DFT results

ScTi5Pd6 (Immm) by r²SCAN → V/N 15.9 A^3/atom
KMg₂NaSb₂ (P4mm) by r²SCAN+rVV10 → calculated direct gap Eg^dir 1.57 eV, calculated band-gap energy (incl. SOC) 1.33 eV
KAlH4 (Pnma) by r²SCAN → Bader volume averaged over K sites 21.8 Å3, Bader volume averaged over Al sites 6.1 Å3, Bader volume averaged over H sites 15.8 Å3
Ir₄MgTi₃ (R3̄m) by r²SCAN → DOS at the Fermi level 0.74 per eV per atom